Computed values

r²SCAN+D3(BJ) run on trigonal ordered Hf₀.₅Ti₀.₅S₀.₂₅Se₁.₇₅ in P3m1, trigonal, neutral Ti antisite on the Hf site (next to 3 S and 3 Se), 36-atom cell finished: mean outward shift of the defect site's first shell of neighbours = -0.075 Å, largest shift of a host atom = 0.088 Å
DFT (r2SCAN) run on InGaAl2P4 in P-4m2, neutral In vacancy, 32-atom cell finished: mean outward shift of the defect site's first shell of neighbours = -0.094 Å, largest shift of a host atom = 0.094 Å
r²SCAN+D3(BJ) run on orthorhombic CoN₂O₂I in Pnma, orthorhombic, neutral O vacancy defect (site 1 of 2), 48-atom cell finished: mean outward shift of the defect site's first shell of neighbours = 0.117 Å, largest shift of a host atom = 0.253 Å
DFT (r2SCAN) run on tetragonal CoCu₄Al₂ in I4mm, tetragonal, neutral Cu antisite on the Al site (site 1 of 2), 35-atom cell finished: mean outward shift of the defect site's first shell of neighbours = -0.044 Å, largest shift of a host atom = 0.094 Å
DFT (r2SCAN) run on monoclinic SrAlVO₅ in C2/c, monoclinic, neutral O vacancy defect (4-fold site), 32-atom cell (remark: doubtful: the result may have an error that comes from the set-up or the analysis) finished: mean outward shift of the defect site's first shell of neighbours = 0.195 Å
DFT (PBEsol) run on monoclinic ordered Rb₀.₅K₁.₅AuSb in Pm, monoclinic, neutral Rb vacancy defect, 32-atom cell finished: mean outward shift of the defect site's first shell of neighbours = -0.057 Å, largest shift of a host atom = 0.606 Å
DFT (r2SCAN) run on CaLaInSn in F-43m, neutral Sn-on-Ca antisite, 32-atom cell finished: mean outward shift of the defect site's first shell of neighbours = 0.131 Å, largest shift of a host atom = 0.367 Å
DFT (r2SCAN) run on MgCo2BiO6 in R3, neutral Co-on-Mg antisite, 40-atom cell finished: mean outward shift of the defect site's first shell of neighbours = -0.035 Å, largest shift of a host atom = 0.113 Å
DFT (r2SCAN) run on orthorhombic TaNb₂WP₄ in Pmm2, orthorhombic, neutral Nb vacancy defect (site 1 of 2), 32-atom cell finished: mean outward shift of the defect site's first shell of neighbours = -0.056 Å, largest shift of a host atom = 0.118 Å
hybrid DFT (HSE06) run on rhombohedral Rb₂ScInBr₆ in R-3, rhombohedral, neutral Rb vacancy defect, 30-atom cell finished: mean outward shift of the defect site's first shell of neighbours = 0.221 Å, largest shift of a host atom = 0.491 Å
DFT (r2SCAN) run on orthorhombic In₂GaAl₄P₇ in Imm2, orthorhombic, neutral Al antisite on the In site, 28-atom cell finished: mean outward shift of the defect site's first shell of neighbours = -0.139 Å, largest shift of a host atom = 0.155 Å
DFT (r2SCAN) run on monoclinic MgSnZn₂O₄ in Cm, monoclinic, neutral Zn antisite on the Sn site, 32-atom cell finished: mean outward shift of the defect site's first shell of neighbours = -0.076 Å, largest shift of a host atom = 0.944 Å
DFT (r2SCAN) run on AuCr4GaS8 in F-43m, neutral S vacancy (next to 1 Au and 3 Cr), 28-atom cell (remark: not the ground state) finished: mean outward shift of the defect site's first shell of neighbours = 0.159 Å, largest shift of a host atom = 0.367 Å
DFT (r2SCAN) run on rhombohedral SrLaPSe in R3m, rhombohedral, neutral La antisite on the Sr site, 28-atom cell finished: mean outward shift of the defect site's first shell of neighbours = -0.072 Å, largest shift of a host atom = 0.096 Å
DFT (r2SCAN) run on trigonal PbBAsO₅ in P3₁, trigonal, neutral O vacancy defect (site 3 of 5), 24-atom cell finished: mean outward shift of the defect site's first shell of neighbours = -0.195 Å, largest shift of a host atom = 0.351 Å
DFT (r2SCAN) run on cubic Ti₆PtAu in Pm-3, cubic, neutral Ti antisite on the Au site, 32-atom cell finished: mean outward shift of the defect site's first shell of neighbours = 0.014 Å, largest shift of a host atom = 0.030 Å
DFT (r2SCAN) run on trigonal Hg₅ZnTe₆ in P3m1, trigonal, neutral Hg vacancy defect (site 4 of 5), 48-atom cell finished: mean outward shift of the defect site's first shell of neighbours = -0.284 Å, largest shift of a host atom = 0.344 Å
r²SCAN+D3(BJ) run on Ga8TeSe6S in P3m1, neutral Ga vacancy (site 2 of 8), 48-atom cell finished: mean outward shift of the defect site's first shell of neighbours = -0.271 Å, largest shift of a host atom = 1.259 Å
DFT (r2SCAN) run on tetragonal KTl₂TaSe₄ in I-42m, tetragonal, neutral Tl antisite on the Ta site, 32-atom cell finished: mean outward shift of the defect site's first shell of neighbours = 0.296 Å, largest shift of a host atom = 0.322 Å
DFT (r2SCAN) run on orthorhombic AgNiPtO₄ in Imma, orthorhombic, neutral Ni vacancy defect, 28-atom cell (remark: doubtful) finished: mean outward shift of the defect site's first shell of neighbours = 0.203 Å, largest shift of a host atom = 0.238 Å
DFT (r2SCAN) run on orthorhombic Nb₂Mo₃Si₁₀ in Fmmm, orthorhombic, neutral Si antisite on the Mo site (site 1 of 2), 45-atom cell finished: mean outward shift of the defect site's first shell of neighbours = 0.073 Å, largest shift of a host atom = 0.247 Å
DFT (r2SCAN) run on rhombohedral AlBAs₂ in R3m, rhombohedral, neutral As antisite on the Al site (site 2 of 2), 72-atom cell finished: mean outward shift of the defect site's first shell of neighbours = 0.145 Å, largest shift of a host atom = 0.404 Å
DFT (r2SCAN) run on trigonal NiCu₂ in P-3m1, trigonal, neutral Ni vacancy defect, 27-atom cell finished: mean outward shift of the defect site's first shell of neighbours = -0.009 Å, largest shift of a host atom = 0.041 Å
DFT (r2SCAN) run on monoclinic ordered InGaS₂.₅Se₀.₅ in C2, monoclinic, neutral S vacancy defect (site 2 of 3), 30-atom cell (remark: doubtful: the result may have an error that comes from the set-up or the analysis) finished: mean outward shift of the defect site's first shell of neighbours = 0.515 Å
DFT (r2SCAN) run on monoclinic Co₂Hf₃Si₄ in C2/m, monoclinic, neutral Hf vacancy defect (13-fold site), 27-atom cell finished: mean outward shift of the defect site's first shell of neighbours = -0.045 Å, largest shift of a host atom = 0.169 Å
DFT (r2SCAN) run on La2PdZn4Ga3 in P-4m2, neutral Ga-on-La antisite, 30-atom cell finished: mean outward shift of the defect site's first shell of neighbours = -0.006 Å, largest shift of a host atom = 0.401 Å
DFT (r2SCAN) run on YSc3C2S2 in P3m1, neutral C-on-S antisite (next to 6 Sc), 32-atom cell finished: mean outward shift of the defect site's first shell of neighbours = -0.135 Å, largest shift of a host atom = 0.140 Å
DFT (r2SCAN) run on tetragonal HfPt₆Ga in P4/mmm, tetragonal, neutral Ga antisite on the Pt site (next to 4 Hf and 8 Pt), 32-atom cell finished: mean outward shift of the defect site's first shell of neighbours = -0.017 Å, largest shift of a host atom = 0.075 Å
DFT (r2SCAN) run on monoclinic Ga₆AlBAs₈ in Pm, monoclinic, neutral Al antisite on the Ga site (site 5 of 6), 64-atom cell finished: mean outward shift of the defect site's first shell of neighbours = -0.001 Å, largest shift of a host atom = 0.004 Å
DFT (r2SCAN) run on Pt4Pd4Bi in I4/mmm, neutral Bi-on-Pd antisite, 27-atom cell finished: mean outward shift of the defect site's first shell of neighbours = 0.035 Å, largest shift of a host atom = 0.168 Å
DFT (r2SCAN) run on tetragonal ordered Mg₀.₄Cd₀.₂Zn₀.₄Se in I-4m2, tetragonal, neutral Cd antisite on the Zn site, 30-atom cell finished: mean outward shift of the defect site's first shell of neighbours = 0.162 Å, largest shift of a host atom = 0.163 Å
r²SCAN+D3(BJ) run on tetragonal Ca₃Cu₂O₄Br₂ in I4/mmm, tetragonal, neutral Ca vacancy defect (8-fold site), 33-atom cell finished: mean outward shift of the defect site's first shell of neighbours = 0.109 Å, largest shift of a host atom = 0.240 Å